{"formula": "SrAgZn", "sg": "P4/nmm", "xc": "PET-MAD-S 1.6 (machine-learned potential)", "shear modulus (Hill average) [GPa]": 15.58, "Young's modulus (Hill average) [GPa]": 40.76, "elastic constant C11 [GPa]": 56.97, "elastic constant C12 [GPa]": 17.78, "elastic constant C13 [GPa]": 29.99, "elastic constant C33 [GPa]": 49.60}